DFT results

We ran r2SCAN on NpCa2Rb3O6 (space group C2/m, monoclinic) and found that its average electron effective mass is 12.00 mₑ.

When Pu2LaRb3O9 (space group P3m1, trigonal) is calculated with r2SCAN, the average electron effective mass is 22.00 mₑ.

When AmCrSrRaO6 (space group C2/c, monoclinic) is calculated with r2SCAN+U, the average electron effective mass is 2.40 mₑ.

We ran r2SCAN+rVV10 on SrLiCsBr4 (space group P21/m, monoclinic) and found that its average electron effective mass is 0.38 mₑ.